First-principles data

InAlSe2 [C2/c, monoclinic]
functional: DFT-PBEsol
G_VRH: 13.33 GPa
polycrystalline Young's modulus (Hill): 33.16 GPa
ν_VRH: 0.243
longitudinal wave velocity of the polycrystalline aggregate: 2.812 km s⁻¹
speed of sound (shear waves, polycrystal): 1.637 km s⁻¹
θD from the mean sound velocity: 184.9 K

Ca3IrIn3Ge2 (10-10) [P-62m, hexagonal], 6.3 Å thick film
functional: optB88-vdW
N(E) within ~0.2 eV of EF: 0.850 states/eV per atom

Mo2CoNi [I4/mmm, tetragonal], neutral cobalt-site vacancy (VCo), 32-atom simulation cell
functional: r²SCAN+rVV10
N(E) within ~0.4 eV of EF: 0.734 states/eV per atom
spin polarization around the Fermi energy: 17.06 %
M_tot per cell: 6.514 Bohr magnetons
largest local spin magnetic moment μ_spin: 1.345 Bohr magnetons

Ir3Si [I4/mcm], Bi substituting for Si, 12.5% Bi
functional: DFT-r2SCAN
remark: doubtful: the average over energy may be far from the value at the Fermi level itself, and can even change the other way
N(E) within ~0.4 eV of EF: 0.527 states/eV per atom

Cu5As2O10 [P-1], neutral Cu vacancy (site 3 of 3), 34-atom cell
functional: DFT-r2SCAN
mean outward NN displacement Δr around the defect: 0.113 Å
largest host-atom relaxation distance: 0.323 Å

In4Sb4Se3S [Cm]
functional: rev-vdW-DF2
atomic volume: 32.6 Å³/atom

InGa3As4 [I-42m], Si substituting for Ga (site 2 of 2), 1 in 12
functional: DFT (LDA)
calculated HOMO-LUMO energy gap ΔEHL: 0.000 eV

Pd5Zn2Si (100) [Pbam, orthorhombic], 10.7 Å thick film
functional: r²SCAN+D3(BJ)
remark: doubtful: it includes the strain energy of another functional's geometry
E_surf: 1.89 J/m²

Mn6FeGaN2 [Fm-3m, cubic], neutral gallium-site vacancy (VGa), 40-atom simulation cell
functional: DFT-r2SCAN
mean outward NN displacement Δr around the defect: 0.034 Å
largest host-atom relaxation distance: 0.034 Å

Zr3SnSi [Cmmm, orthorhombic]
functional: MACE-MPA-0 (machine-learned potential)
G_VRH: 70.28 GPa
polycrystalline Young's modulus (Hill): 174.0 GPa
maximum zone-centre phonon frequency ω_max of the modelled cell: 303.9 cm⁻¹
ν_VRH: 0.238
longitudinal wave velocity of the polycrystalline aggregate: 5.522 km s⁻¹
speed of sound (shear waves, polycrystal): 3.237 km s⁻¹

rock salt TiC [Fm-3m, cubic]
functional: DFT-r2SCAN
N(E) within ~0.4 eV of EF: 0.126 states/eV per atom

PbRu2O6 [P-31m, trigonal], neutral lead-on-ruthenium antisite (PbRu), vs. pure elements, 27 atoms/cell
functional: DFT-r2SCAN
remark: doubtful: the cells may be in different spin or electronic states, so their differences needn't come from the stated change
E_f: -0.17 eV

Ni3Ga2Al (10-10) [P-3m1, trigonal], 10.5 Å thick film
functional: DFT-PBEsol
vacuum work function: 4.76 eV

LiPF6 (001) [Fm-3m, cubic], 14.6 Å thick film
functional: DFT-HSE06
E_surf: 0.09 J/m²

MgCd5Zn6S9Se3 [Cm, monoclinic], near configuration
functional: r²SCAN+D3(BJ)-ATM
E(pair) − E(isolated defects): 0.019 eV

CuAl11 (100) [C2/m, monoclinic], 14.5 Å thick film
functional: SevenNet-l3i5 (machine-learned potential)
E_surf: 0.60 J/m²

Ag2AlGaS4 [C2/m, monoclinic]
functional: DFT-r2SCAN
remark: doubtful
orientationally averaged effective hole mass (harmonic average): 0.606 mₑ

Li2FeBr4 [Cmmm, orthorhombic], neutral lithium-site vacancy (VLi), 28-atom simulation cell
functional: DFT-PBEsol
M_tot per cell: 17 Bohr magnetons
largest local spin magnetic moment μ_spin: 3.594 Bohr magnetons

Zr2Cu2SiGeAs2 [P-4m2, tetragonal]
functional: DFT (LDA)
remark: doubtful: it includes the strain energy of another functional's geometry
mixing energy relative to ZrCuGeAs and ZrCuSiAs in the P4/nmm structure: 2.679 meV per atom

NbFeNiGa [F-43m, cubic], neutral gallium-site vacancy (VGa), vs. pure elements, 32 atoms/cell
functional: DFT-r2SCAN
remark: doubtful
E_f: 3.82 eV

Hf3Sb [P1, triclinic], tin substitutional on antimony (SnSb), sublattice concentration 1/8
functional: optB88-vdW
N(E) within ~0.4 eV of EF: 0.671 states/eV per atom

rock salt AmP (001), 14.0 Å thick film
functional: DFT-r2SCAN
vacuum work function: 3.79 eV

In5As2Sb3 [Imm2, orthorhombic]
functional: MACE-MPA-0 (machine-learned potential)
wavenumber of the lowest-lying optical phonon at the Brillouin zone centre (negative if imaginary): 35.68 cm⁻¹

Gd2Mo3O12 [P-421m], N substituting for O (site 3 of 4), 1 in 24
functional: DFT-HSE06
remark: doubtful: it includes the strain energy of another functional's geometry
substitutional energy: 5.20 eV